m-zirconia, carbon–strontium complex (C_O–Sr_Zr), charge 0, on the O site with 3 Zr at 2.05 to 2.16 Å, atom: Sr with 6 O at 2.29 to 2.56 Å and 1 C at 2.76 Å, part of the defect
functional: r2SCAN
Sr Bader charge q (ground state): 1.59 e